| compound | system | functional | remark | barrier height from the adsorbed reactant to the transition state [eV] |
|---|---|---|---|---|
| ligand loss from Mo(acac)(CH3C(O)CHC(CH2)O)* to give Mo(acac)* and CH3C(O)CHC(CH2)O* on Mo(111) | acac: acetylacetonate | optB88-vdW//rev-vdW-DF2 | the same calculation in rev-vdW-DF2 missed its lab check; close to its periodic image, so may depend on the cell's size; the barrier may be far too high, as the path may not begin at the reactant's lowest pose | 0.58 |
| CF3C(O)CHC(CF)O(ads) → CF2C(O)CHC(CF)O(ads) + F(ads) on Al/Cu-terminated η2-CuAl(001) in the b < c < a axis setting | - | optB88-vdW//rev-vdW-DF2 | the same calculation in rev-vdW-DF2 missed its lab check | 0.21 |